First-principles data

Cd2BeO3 (space group Cmc21), holes by HSE06+SOC => Seebeck coefficient at 900 K (doping 1e+18 per cm³) 798 μV/K, Seebeck coefficient at 900 K (doping 1e+19 per cm³) 600 μV/K, Seebeck coefficient at 900 K (doping 1e+20 per cm³) 402 μV/K, Seebeck coefficient at 900 K (doping 1e+21 per cm³) 206 μV/K